When Mg$_2$CdTe$_3$ [#9] is calculated with r2SCAN with independent particles and G0W0's gap, at 589 nm, the birefringence at 589 nm, if that lies below the direct gap is 0.009 and the refractive index at 589 nm, if that lies below the direct gap is 2.43.
We ran r2SCAN+rVV10 on KAlTe$_2$ [#140] and found that its formation energy is -1.0 eV per atom.
When Mg$_3$Nb$_2$O$_8$ [#64] is calculated with HSE06, the computed band gap is 6.1 eV.
We ran HSE06 on Ag$_3$Ga$_3$SiSe$_8$ [#81] and found that its computed band gap is 2.0 eV.